DFT results

amorphous SiO2 surface with an OH density of 4.1 nm⁻², reaction O-H* + HfCl4 → O-HfCl3* + HCl at a full inhibitor layer of bis(dimethylamino)dimethylsilane (bound by SiMe2(NMe2)2 + H* → SiC4H12N* + C2H7N; 2.1 per nm²), less one molecule per cell,, 1.45 nm² cell, gas at 10 Pa; transition-state theory on rev-vdW-DF2//r²SCAN+rVV10 (remark: not checked against measurements; an unconfirmed saddle; one patch of a glass that a learned potential made; the reference layer relaxed to a lower form; the slab has a lower form; with estimated vibrations); Arrhenius activation energy of the reaction from the adsorbed state at 250 °C 0.61 eV; decadic logarithm of the rate coefficient in s⁻¹ for reaction out of the adsorbed state at 250 °C 7.2; log10 of the reaction probability at 250 °C -2.8